Calculated properties

formula	space group	case	method	computed Eg [eV]	experimental value
tetragonal ordered PbS0.2Te0.8	I4/mmm, no. 139	strained +1.12% in shear between [001] and [100]	r2SCAN meta-GGA	0.67	-
orthorhombic tantala	Cmmm, no. 65	ε_[001] = -2.4%, uniaxial	GW (G0W0 from PBE)	3.48	Ta2O5 (phase not stated): band gap 4.0 eV (n-type)